K2Na2H4SeS3 [#8], +2.25% [100]/[010] shear strain / PBE / electron effective mass 0.36 electron masses
hafnium titanium iodide (HfTiI8) [#5] / MACE-MPA-0+D3(BJ) (machine-learned potential) / shear modulus (Hill average) 6.52 GPa / Young's modulus (Hill average) 16.19 GPa / Poisson's ratio (Hill average) 0.241
SiSn [#25] / rSCAN (remark: doubtful: it includes the strain energy of another functional's geometry) / formation energy 0.2 eV per atom
Sn2Ge5Pb [#156] / MS2 / volume 28 Å³ per atom